First-principles data

CH3CH(CH3)NHCCH adsorbed on Co/Si-terminated CoSi(100) / detailed balance with unit sticking on r2SCAN+rVV10//rev-vdW-DF2 (remark: the same calculation in rev-vdW-DF2 missed its lab check on binding energies; the slab's lower magnetic state isn't used) / log₁₀ of the desorption rate coefficient in s⁻¹ at 200 °C: -13.7 / log₁₀ of the desorption rate coefficient in s⁻¹ at 300 °C: -8.0 / log₁₀ of the desorption rate coefficient in s⁻¹ at 400 °C: -4.1
Ru (0001), bare, reaction Ru(EtCp)2 → C14H17Ru* + H* (by C-H scission; Ru(EtCp)2 = bis(ethylcyclopentadienyl)ruthenium) at a full inhibitor layer of chlorotrimethylsilane (bound by SiMe3Cl → SiC3H8Cl* + ½ H2; 1.9 per nm²), 10 Pa gas pressure, 1.57 nm² cell / transition-state theory on r2SCAN+rVV10 (remark: not checked against measurements; an unconfirmed saddle; assumes that the H is carried off; other bonds change too; the inhibitors move aside, over an unknown barrier; with estimated vibrations) / log10 of the net turnover frequency in s⁻¹ at 150 °C, neglecting competing reactions: 4.2 / log10 of the net turnover frequency in s⁻¹ at 250 °C, neglecting competing reactions: 4.1 / log10 of the net turnover frequency in s⁻¹ at 350 °C, neglecting competing reactions: 4.1
pair of neutral P and K atoms in vacuum, lowest unrestricted SCF solution located / scalar-relativistic CCSD(T) (remark: unlike r2SCAN's) / N↑ − N↓ at 0.7 Å separation: 0.00
cubic Au [Fm$\bar{3}$m], freestanding 0.48-nm-thick (111)-oriented thin film, 2-layer slab / PBEsol on rescaled r2SCAN geometries (remark: not checked against measurements) / energy per atom relative to the bulk crystal at 0 K: 0.440 eV per atom / excess energy per unit nominal surface area at 0 K: 0.98 J m⁻²
SiBr$_2$I$_2$* dissociation to SiBrI$_2$* + Br* over Si-terminated TiSi(210) (lattice constants b < c < a) / harmonic transition-state theory on r2SCAN+rVV10//rev-vdW-DF2 (remark: the same calculation in rev-vdW-DF2 missed its lab check on barriers; an earlier saddle may be higher; it probably has a faster way to split; the saddle is mainly another motion than the bond's breaking) / common logarithm of the rate constant of the back reaction in s⁻¹ per site, at 300 °C and unit coverages: 2.7 / log10 of the reaction probability per gas-surface collision at 300 °C: 0.0
amorphous In-Zn-O with In:Zn = 1:1, quenched structure 4, no defects / HSE06 ΔSCF on r2SCAN geometries (remark: such values missed their lab check; a learned potential made the glass) / change in mean BE(O 1s) − mean BE(In 3d) vs. crystalline In$_2$O$_3$: -0.14 eV / change in mean BE(O 1s) − mean BE(Zn 2p) vs. crystalline ZnO: -0.55 eV
•N≡Ga3 center near the SiO$_2$ interface with polar GaN surfaces, 0.8 Å into the GaN from interface 2, the N face, (000-1), of GaN against SiO2, total charge 0, reaction: N• + H2 → N-H + H / HSE06 + transition-state theory with a kT/h prefactor (remark: one path at one site in one model; not checked against measurements) / log10 k_−1 (k_−1 in s⁻¹, reverse step, ZPE-corrected) at 125 °C: 3.9 / log10 k_−1 (k_−1 in s⁻¹, reverse step, ZPE-corrected) at 400 °C: 7.8
the reaction SiF2CH3* → SiFCH3* + F* on Si-terminated C54-TiSi2(111) / optB88-vdW//rev-vdW-DF2 (remark: the same calculation in rev-vdW-DF2 missed its lab check) / activation energy (E$_a$) relative to the adsorbed reactant state: 0.36 eV
LaF3(0001), reaction La* + 3 F* + 2 Hacac(g) → La vacancy + LaF(acac)2(g) + 2 HF(g) at a top La atom (originally bonded to 9 F), 1.33 nm² cell / rev-vdW-DF2//r2SCAN+rVV10 (remark: r2SCAN+rVV10 missed its lab check on which materials etch) / overall reaction energy per atom removed: 4.84 eV
3C-SiC [F-43m], Cr on C's site, charge +1, 3 unpaired electrons, Cr relaxed off the site, like an interstitial beside a vacancy, no free-carrier scattering, 1e20 defects/cm³ / PBEsol (partly with r2SCAN force constants) + T-matrix and Boltzmann transport (remark: the same calculation in r2SCAN missed its lab check on dopants that give free carriers; the defect's scattering is probably a little low; leaves out scattering by the defect's spin or reorientation; may not be converged in the phonon mesh) / reduction in lattice thermal conductivity at 300 K: 71 % / increase in thermal resistivity at 300 K: 5.0 m K/kW
amorphous Al2O3 with 7.2 OH per nm², MoOCl4 adsorbed on a full inhibitor layer of aniline (bound by aniline + OH* → C6H6N* + H2O; 4.5 per nm²), less one molecule per cell,, 1.11 nm² cell / transition-state theory on HSE06-D3(BJ)//r2SCAN+rVV10 (remark: not checked against measurements; one patch of a glass that a learned potential made; the slab has a lower form; with estimated vibrations) / Arrhenius E$_{des}$ for intact molecular desorption at 400 °C: 1.39 eV / log10 of the first-order rate constant for molecular desorption in s⁻¹ at 250 °C: 4.1 / log10 of the first-order rate constant for molecular desorption in s⁻¹ at 400 °C: 7.1 / log10 of the first-order rate constant for molecular desorption in s⁻¹ at 550 °C: 9.0
reaction [Ru(H$_2$O)$_6$]³⁺ + C$_7$H$_5$N$_2$⁻ ⇌ [Ru(C$_7$H$_6$N$_2$)(OH)(H$_2$O)$_4$]²⁺ + H$_2$O in aqueous solution, ligand, in any protonation state: benzimidazole / LC-ωPBE-D3(BJ)/SMD//B3LYP-D4 with no outer waters (remark: the same calculation in ωB97M-V/SMD missed its lab check; the method's mean absolute error on like measurements is 8.8 log units) / log10 of the stability constant at 25 °C: 34.0
pair of neutral Pd and Hg atoms in vacuum, energy: CM frame, scattering: classical, potential: repulsive part, state: lowest found / scalar-relativistic r2SCAN (remark: not checked against measurements) / MTCS at 100 eV: 5.63 Å² / MTCS at 300 eV: 3.67 Å² / MTCS at 1000 eV: 2.11 Å² / MTCS at 3000 eV: 1.19 Å²
vacant O site near the boundary between non-crystalline SiO$_2$ and non-crystalline InGaZnO$_4$, d = 5.3 Å from interface 2 into a-InGaZnO$_4$, first shell 2 In / 2 Zn, E$_F$ = E$_V$ (a-InGaZnO$_4$), μ ref. O$_2$ molecule / DFT-r2SCAN (remark: one site in one model; not converged with the cell's size; a lower structure may be missing; not checked against measurements) / defect formation energy in charge state +2: -0.61 eV
CoSi2, open step along [11-2] on the (111) surface, fluorite structure, unreconstructed, terrace ending in a whole Si-Co-Si layer, one layer high, from the vicinal (153) surface with terraces 5.6 Å wide, second lowest-energy edge termination in PBEsol at midway chemical potentials, whose least coordinated atom is Si with 5 neighbours, stoichiometric, for the Si atom with 8 neighbours within 2.76 Å / DFT-PBEsol / displacement u$_⊥$ from the bulk lattice site (normal to the vicinal plane, positive outwards): 0.08 angstrom / average change from bulk in the lengths of bonds to neighboring atoms: 0.9 %
AlN [P63mc], ordered alloy with Zn on 1 of 8 Al sites, wurtzite structure, neutral Al7ZnN8 cell of symmetry P3m1, in shear on (10-10) along [-12-10], other stresses relaxed / DFT-r2SCAN / total magnetization per 16-atom cell under 0% shear strain: 1 μ_B / total magnetization per 16-atom cell under 1.4% shear strain: 1 μ_B / total magnetization per 16-atom cell under 3.5% shear strain: 1 μ_B / total magnetization per 16-atom cell under 7% shear strain: 1 μ_B / total magnetization per 16-atom cell under 10.5% shear strain: 0.99 μ_B / total magnetization per 16-atom cell under 14% shear strain: 0.96 μ_B
T-phase (P42/nmc) HfO$_2$ (001) film with 5 layers of metal ions and vacuum on both sides, Miller indices referred to a 3.6 × 3.6 × 5.2 Å cell, clean surface / HSE06 on r2SCAN+rVV10 geometries (remark: not checked against measurements) / relative energy of the parent bulk polymorph, referenced to bulk monoclinic P21/c: 154.7 meV per cation
a-In-Ga-O (In:Ga = 1:5) containing an O_i defect, at a site where it rests at charge 0 as a peroxide ion, with O bonded to Ga at 1.94 Å, Ga at 1.95 Å, and O bonded to Ga at 1.94 Å / DFT-r2SCAN (remark: a learned potential made the glass; not checked against measurements, and a related check on crystals missed; the RPA puts such levels lower in energy; one site in one model; includes a lasting rearrangement of the glass) / (0/2−) transition level below the conduction band: 1.09 eV
Mo substituting for Al at the Σ3 (112)[1$\bar{1}$0] symmetric tilt grain boundary in NiAl with the CsCl structure, A = 0.80 nm² per solute / RPBE (remark: not checked against measurements) / Rice-Wang ΔW$_{sep}$ per solute, most favorable free-surface site on either side of the fracture (< 0 embrittling): -0.18 eV
cubic Li [Fm$\bar{3}$m] / PBEsol + Boltzmann transport with electron-phonon scattering (remark: the same calculation in r2SCAN missed its lab check on Hall coefficients for a constant mean free path) / 295 K ordinary Hall coeff. (low field, − for electrons, + for holes): -1.20 ×10⁻¹⁰ m³/C / 295 K carrier Hall mobility (phonon scattering only): 12 cm²/Vs
gaseous GaCpMe2, name: (cyclopentadienyl)dimethylgallium / PBE0-D3(BJ)//ωB97X-D3(BJ) (remark: not checked against measurements) / vertical IP: 8.19 eV / adiabatic ionisation potential (AIP): 7.65 eV / EA (adiabatic, to the rearranged anion): 0.15 eV / vertical detachment energy of the rearranged anion: 1.18 eV
an isolated pair of neutral Na and K atoms, lowest electronic state found / scalar-relativistic r2SCAN / highest occupied one-electron energy level at an internuclear separation of 2.6 Å: -3.01 eV / highest occupied one-electron energy level at an internuclear separation of 2.8 Å: -2.95 eV
gaseous SbO2Br, name: bromodioxoantimony / ωB97M-V//ωB97X-D3(BJ) / energy change on structural relaxation of the cation after vertical ionization: -0.50 eV / negative-ion energy change on relaxing from the neutral's geometry: -1.37 eV
the Σ17 (223)[1-10] symmetric tilt grain boundary in fcc Cu / RPBE (remark: the same calculation in r2SCAN missed its lab check; may depend on the cell's size) / grain boundary energy: 0.567 J m⁻²